First-principles data

post-reaction complex of the ligand exchange Ga(CH3)3 + BBr3 → Ga(CH3)2Br + BBr2CH3 in the gas phase, 2S+1 = 1
functional: r²SCAN-D4//ωB97X-D3(BJ)
remark: not checked against measurements
enthalpy change from the free reactants at 298 K: -149.4 kJ mol⁻¹

cubic AlPt [P213], free-standing (100) slab, 1.22 nm thick,, film of 10 atomic layers, two mixed Al/Pt surfaces cut 0.92 Å above the underlying Al/Pt layer, top surface covered with an ordered nitrogen adlayer of 4.2 atoms nm⁻²
functional: RPBE on rescaled r²SCAN geometries
remark: this method missed its lab check on elements' work functions
mean work function φ (upper and lower surfaces): 4.76 eV

bare InAs(110), reaction H2 → H* + H* (dissociative adsorption), 1.57 nm² cell
functional: ωB97M-V//r²SCAN+rVV10
remark: not checked against measurements
adsorption energy before reaction (negative if bound): -0.11 eV
reaction energy with the separated reactants as the zero of energy, to the product: 0.34 eV
reaction energy for the lowest-energy site found, from separated reactants to product: -0.04 eV

the aqueous cleavage of the Si-O bond of SiF-O at a bridgehead of the cage Si(OSiH2O)3SiH (a cluster model of SiO2) by F⁻, 3 further explicit waters, etchant at 1 mol/L, associative path
functional: ωB97M-V/SMD//B3LYP-D4
remark: this method missed its lab check
ΔE_elec of the reactant complex vs. separated reactants: -26.1 kJ mol⁻¹
electronic energy of TS1 (Si–F bond formation) relative to the isolated reactants: -24.7 kJ mol⁻¹
E_elec rel. to isolated reactants (INT, adduct): -68.9 kJ mol⁻¹
E_el(TS2, Si–O cleavage) − E_el(separated reactants): -26.9 kJ mol⁻¹
ΔE_elec of the product complex vs. separated reactants: -85.9 kJ mol⁻¹

indium gallium oxide (amorphous, 1 In per 5 Ga), Ga atom (bonded to 5 O at 1.86 to 2.03 Å), quenched, defect-free, sample ID 4
functional: HSE06 on r²SCAN geometries
remark: such values missed their lab check; a learned potential made the glass
⁷¹Ga QCC (C_Q): -13.0 MHz

chlorine interstitial defect in amorphous In-Ga-Zn oxide of metal composition In:Ga:Zn = 1:1:2, charge -1, as a chloride ion, with Cl bonded to Zn at 2.34 Å, Zn at 2.38 Å
functional: r2SCAN meta-GGA
remark: a learned potential made the glass
highest harmonic wavenumber of the defect with the host atoms frozen: 254 1/cm
Bader charge of that Cl: -0.65 e

(01-11)-oriented trigonal silica surface [P3121], α-quartz structure, 16.7 Å slab, relaxed in the 1×1 cell, cut between atomic planes 0.94 Å apart, with O outermost on both sides
functional: r2SCAN meta-GGA
remark: the slab may have begun to change phase, so it may depend on the thickness; the clean faces are a reconstruction, which may need heat to form; may depend on the slab's thickness; the indices depend on the axes' setting, which may be turned 180° about c from the usual one; may be a surface state
energy to raise an electron from the highest filled state to the vacuum level: 8.35 eV

germanium-I, vacancy–sulfur defect pair (VGe–SGe), μ_tot(q = -1) = 1 μB, μ_tot(q = -2) = 0 μB
functional: DD-r²SCAN
remark: less sure for a partly filled level; depends on the cell's size
mass-weighted displacement ΔQ between charge states -1 and -2: 1.58 amu^½ Å
largest shift in atomic position between the relaxed -1 and -2 charge states: 0.06 Å

clean Si(001)-(2×1) surface, ε_xx = ε_yy = −1.5%, neutral Bi atom on Si's site, surface supercell of 2.29 nm²
functional: rev-vdW-DF2//r²SCAN+rVV10
remark: r2SCAN+rVV10 missed its lab check; may include the trapping of the dopant's carrier; the reference's carrier lies at the surface, so it depends on that one's depth
segregation energy to the 6th atomic layer from the 9th (negative = energetically favored): -0.13 eV

[RhCl(OH)(H2O)4]+ in aqueous media, octahedral, spin multiplicity 1
functional: B3LYP-D4/C-PCM with no outer waters
O–H bond length of the H with the most positive partial charge: 0.975 Å
ZPVE: 307.4 kJ mol⁻¹
coordination number of rhodium: 6

gaseous Al(OH)(Me-amd)2, name: bis(N,N'-dimethylacetamidinato)(hydroxo)aluminium
functional: binary-encounter-Bethe (BEB) theory on Hartree-Fock orbitals with an ωB97M-V threshold
remark: not checked against measurements
total ionization cross section at an incident electron energy of 50 eV: 30.3 Å²
total ionization cross section at an incident electron energy of 70 eV: 32.6 Å²
total ionization cross section at an incident electron energy of 100 eV: 32.1 Å²
total ionization cross section at an incident electron energy of 200 eV: 25.8 Å²
total ionization cross section at an incident electron energy of 500 eV: 15.3 Å²
total ionization cross section at an incident electron energy of 1000 eV: 9.29 Å²

monoclinic hafnium oxide, hydrogen–strontium defect pair (H_i–Sr_Hf), charge 0, spin 1/2, about C1 symmetry, nucleus: Sr with 7 O at 2.30 to 2.49 Å and 1 H at 2.75 Å, part of the defect, 2.36 Å from the atom with the most spin
functional: HSE06 hybrid DFT
remark: this charge is never the stable one; the isotropic part lacks core polarization
isotropic hyperfine interaction constant A_iso for ⁸⁷Sr: -18.0 MHz
⁸⁷Sr anisotropic hyperfine coupling b (A∥ = a + 2b): -5.63 MHz

α-tin monoxide [P4/nmm], vacancy–indium defect pair (VO–InSn), charge -1, atom: In with 3 O at 2.35 to 2.38 Å, part of the defect
functional: r²SCAN ΔSCF
remark: such values missed their lab check, which had only other elements
ΔE_B(In 3d) relative to In_Sn (q = -1): -0.04 eV
initial-state contribution to the In 3d core-level shift relative to substitutional In on the Sn site in charge state -1: 0.13 eV
core-hole screening contribution to the In 3d binding-energy shift with respect to substitutional In_Sn with charge -1: -0.17 eV

zircon-type hafnium silicate, substitutional scandium impurity at the hafnium site (ScHf), charge -1, atom: Hf with 8 O at 2.07 to 2.29 Å, 3.6 Å from the defect
functional: PBEsol ΔSCF on r²SCAN geometries
remark: such values missed their lab check, which had only other elements; the frozen core may make Hf's shifts 10 to 20% too large
E_B(Hf 4f) − E_B(Hf 4f, perfect crystal): -0.36 eV

reaction ZrCp2Cl2(g) + 5 SiHCl3(g) + 5 H2(g) → ZrSi2(s) + 3 SiCl4(g) + 5 C2H4(g) + 5 HCl(g)
functional: rev-vdW-DF2
remark: this method missed its lab check, putting depositions too far uphill
reaction energy from total electronic energies: 5.42 eV
ΔG_rxn (200 °C, each gas at 1 bar): 4.18 eV
ΔG_rxn (300 °C, each gas at 1 bar): 3.81 eV
ΔG_rxn (400 °C, each gas at 1 bar): 3.46 eV

pristine (10-10) facet of β-phase Si3N4, C atom (bonded to H and 2 C; one of 5 alike) of intact adsorbed aniline, 0.76 nm⁻² coverage
functional: HSE06 ΔSCF on r²SCAN+rVV10 geometries
remark: not checked against measurements; at best metastable, as a reacted form is lower; a bond of the surface opens; less sure, as electrons probably drifted into a level that the hole pulls down
C 1s BE shift vs. C bound to H and 2 C in aniline vapor, averaged over 5 such atoms: 1.62 eV